monoclinic HfO2(001) sandwiched between Ti3AlC(001) electrodes, Al atom (bonded to 8 Ti at 2.65 to 2.84 Å; in the electrode's outer plane) in a stack | PBEsol ΔSCF on r2SCAN geometries (remark: atoms' shifts narrowly missed their lab check; one small model of the interface; the stack's own moments are left out) | E_B(Al 2p) relative to E_F, calibrated to one measured peak: 71.95 eV